Formula & Symmetry & System & Functional & Remark & Result \\
\hline
In$_{2}$HgS$_{4}$ & I$\bar{4}$ & - & AM05 & - & hole mass (harmonic mean over directions) 0.384 m_e \\
Mo$_{2}$Se$_{3}$Te & P3m1 & biaxially strained by +1.6% in the (0001) plane & rev-vdW-DF2 & - & hole mass (harmonic mean over directions) 1.060 m_e; energy relative to the unstrained cell 6.454 meV/atom; mean in-plane stress, positive in tension 2.989 GPa \\
nitratine (NaNO$_{3}$) & R$\bar{3}$c & - & GGA-PBE & doubtful & hole mass (harmonic mean over directions) 7.078 m_e \\
SnAuTlF$_{6}$ & P3m1 & - & GGA-PBE & doubtful & hole mass (harmonic mean over directions) 4.303 m_e \\
TaAlO$_{4}$ & I4$_{1}$md & +3% biaxial strain parallel to (001), zero out-of-plane strain & GGA-PBE & - & hole mass (harmonic mean over directions) 2.400 m_e; energy relative to the unstrained cell 24.19 meV/atom; mean in-plane stress, positive in tension 11.62 GPa \\
Cs5RbBr6 & P2/m & -2.4% uniaxial strain along [100], other dimensions held & PW91 & doubtful & hole mass (harmonic mean over directions) 1.311 m_e \\
cubic TaBiBa$_{2}$O$_{6}$ & - & - & GGA-PBE & - & hole mass (harmonic mean over directions) 0.371 m_e \\
Cd$_{5}$SeTe$_{4}$ & I$\bar{4}$ & +4.5% uniaxial deformation along [110], cell otherwise fixed & GGA-PBEsol & - & hole mass (harmonic mean over directions) 0.139 m_e; energy relative to the unstrained cell 11.88 meV/atom; uniaxial stress, positive in tension 2.652 GPa \\
Na$_{3}$SbS$_{4}$ & I$\bar{4}$3m & - & GGA-PBE & - & hole mass (harmonic mean over directions) 1.004 m_e \\
TiSiO4 & Cmmm & - & GGA-PBEsol & - & hole mass (harmonic mean over directions) 1.777 m_e; shear modulus (Hill average) 149.6 GPa; Young's modulus (Hill average) 375.8 GPa; Poisson's ratio (Hill average) 0.256; longitudinal speed of sound in a polycrystal 10.36 km/s \\
Li2PbO2 & C2/c & - & WC & doubtful & hole mass (harmonic mean over directions) 1.441 m_e \\
Na3As-type Na$_{3}$Sb & - & - & PBE+D3(BJ) & - & hole mass (harmonic mean over directions) 0.158 m_e \\
TaAlBa$_{2}$O$_{6}$ & P4/mmm & biaxially strained by +1% in the (100) plane & GGA-PBEsol & doubtful & hole mass (harmonic mean over directions) 1.477 m_e \\
orthorhombic ZnSiN$_{2}$ & - & uniaxial strain ∥ [100]: +1.5% & r²SCAN & - & hole mass (harmonic mean over directions) 1.142 m_e; energy relative to the unstrained cell 2.327 meV/atom; uniaxial stress, positive in tension 4.945 GPa \\
ScIn2GaO6 & R3 & +2% uniaxial strain along [1-100], other dimensions held & GGA-PBE & doubtful & hole mass (harmonic mean over directions) 1.993 m_e \\
LiK$_{2}$SbI$_{6}$ & Fm$\bar{3}$m & - & GGA-PBEsol & - & hole mass (harmonic mean over directions) 0.729 m_e \\
Pt$_{3}$PbCaO$_{8}$ & R3m & - & GGA-PBEsol & - & hole mass (harmonic mean over directions) 1.359 m_e \\
AgNaH$_{2}$O$_{2}$ & P2$_{1}$2$_{1}$2 & uniaxial strain ∥ [100]: +1% & GGA-PBE & doubtful & hole mass (harmonic mean over directions) 1.637 m_e \\
demicheleite-(Br) (BiSBr) & Pnma & +3% biaxial strain in the (100) plane & PBE+D3(BJ) & - & hole mass (harmonic mean over directions) 1.040 m_e; energy relative to the unstrained cell 7.268 meV/atom; mean in-plane stress, positive in tension 1.381 GPa \\
W$_{2}$AgLaO$_{8}$ & C2/m & - & GGA-PBEsol & doubtful & hole mass (harmonic mean over directions) 3.082 m_e \\
ilmenite-type MgGeO$_{3}$ & R$\bar{3}$ & under 2.5 GPa & GGA-PBEsol & - & hole mass (harmonic mean over directions) 2.029 m_e \\
Sn$_{5}$MgO$_{6}$ & P4mm & biaxially strained by +0.75% in the (001) plane & PBE+D3(BJ) & - & hole mass (harmonic mean over directions) 1.491 m_e; energy relative to the unstrained cell 0.897 meV/atom; mean in-plane stress, positive in tension 1.229 GPa \\
TiZrBa$_{2}$O$_{6}$ & P4/mmm & - & GGA-PBEsol & doubtful & hole mass (harmonic mean over directions) 1.162 m_e \\
SnK$_{5}$As$_{3}$ & P2$_{1}$/c & - & GGA-PBEsol & - & hole mass (harmonic mean over directions) 0.373 m_e \\